Task: estimate the PBEsol ΔSCF on r²SCAN+rVV10 geometries result for a surface Mo atom (bonded to 10 Mo, and to S of the adsorbate; 0.1 Å above the adsorbate-free surface's top heavy atom; one of 2 alike) beside intact adsorbed H2S on bare Mo(110) (coverage 0.89 per nm²) (remark: at best metastable, as a reacted form is lower).
Answer: Mo 3d5/2 core-level binding energy (CLBE, Fermi-level reference, aligned to one measured peak) 227.71 eV and XPS chemical shift of Mo 3d5/2 from the substrate component -0.19 eV